Calculated properties

Crystal & Symmetry & System & Method & Remark & ²⁹Si isotropic hyperfine coupling constant [MHz] & Anisotropic ²⁹Si hyperfine constant b (A∥ = a + 2b) [MHz] \\
\hline
Si2N2O & Cmc21 & vacancy of N next to a vacancy of Si, charge +1, spin 1, about C1 symmetry, nucleus: Si with 1 O at 1.61 Å and 3 N at 1.70 to 1.95 Å, 6.61 Å from the atom with the most spin & r2SCAN on HSE06 geometries & the isotropic part lacks core polarization & -6.94 & -1.24 \\
c-elemental silicon & - & Os interstitial, charge +1, spin 1/2, about D2d symmetry, nucleus: Si with 4 Si at 2.36 to 2.40 Å and 1 Os at 2.71 Å, 2.71 Å from the atom with the most spin, mean of 4 alike & DD-PBE0 on HSE06 geometries & sensitive to the k-mesh; the isotropic part lacks core polarization & 3.82 & 0.41 \\
β-Si3N4 & P63/m & C on Si's site next to O on N's site, charge 0, spin 1/2, on the N site with 3 Si at a mean 1.73 Å, about Cs symmetry, nucleus: Si with 4 N at 1.72 to 1.76 Å, 2.72 Å from the atom with the most spin, mean of 2 alike & PBEsol on HSE06 geometries & the isotropic part lacks core polarization & -39.1 & -1.93 \\
alpha-quartz SiO2 & P3221 & Al on Si's site next to N on O's site, charge +1, spin 1/2, about C1 symmetry, nucleus: Si with 4 O at 1.59 to 1.65 Å, 4.19 Å from the atom with the most spin & HSE & the isotropic part lacks core polarization & -4.65 & -0.60 \\